formula	space group	case	method	result
BaPd2Ge2	I4/mmm	(102) surface	GGA-PBEsol	E_vac − E_F 3.7 eV
Li4AsSe4I	I-4	no spin	r²SCAN	cell volume per atom 25 Å³/atom
Ti2Nb3B2	Pmmn, no. 59	-	r²SCAN	density 6.82 g/cm³; energy relative to the most stable decomposition products 45 meV per atom; crystal binding energy relative to isolated atoms 6.33 eV atom⁻¹; N(E_F) 0.87 per eV per atom
CaLaPt	P4/mmm, no. 123	(1 1 1) surface	r²SCAN	specific surface energy 0.8 J/m2
ZnBe2Se3	P-4m2, no. 115	temperature: 300, grain: 20	Boltzmann equation in PET-MAD, on a structure that the potential relaxed and DFT didn't	mean lattice thermal conductivity κ_L at room temperature (BTE, machine learning potential) 19.36 W m-1 K-1; κ_L,avg (300 K, isotopically pure, BTE, MLIP) 24.38 W m-1 K-1; mean ratio of phonon linewidth to phonon frequency at room temperature from the Boltzmann equation with MLIP force constants 0.53 %; coherence (tunnelling) conductivity normalised to total κ_L at room temperature (BTE, MLIP force constants) 1.56 %; τ_4ph⁻¹/τ_tot⁻¹ for heat-carrying phonons at room temperature (machine-learned potential, Boltzmann equation) 9.9 %; MFP below which phonons contribute 50% of κ_lat at room temperature (ML potential, BTE) 71.1 nm
Sb8Se9S3	P-1	-	r2SCAN+rVV10	bulk modulus 26 GPa
Hg2TeF5	Fmm2	-	r²SCAN	reflectance difference between polarizations at 633 nm 85 points
NH4ZnF3	P-4m2	(100) surface	r2SCAN+rVV10	specific surface energy 0.6 J/m2